We ran PBEsol on HSE06 geometries on a Si dangling bond (backed by two Si and one Ge, a centre of the Pb family) with B in place of the Si (charge -1; spin moment 1 μB; 1.1 Å into the Si0.5Ge0.5 from the interface; nearest its centre are B at 0.0 Å, Si at 1.9 Å and Si at 2.0 Å) in a stack of SiO2/Si0.5Ge0.5(001) strained to Si (remark: atoms' shifts narrowly missed their lab check; one small model of the interface; the alloy is an ordered stand-in) and found that its defect-induced initial-state Ge 2p CLS of a single atom at 4.1 Å from the centre of the defect is -0.29 eV and its defect-induced initial-state O 1s CLS of a single atom at 4.1 Å from the centre of the defect is -0.32 eV.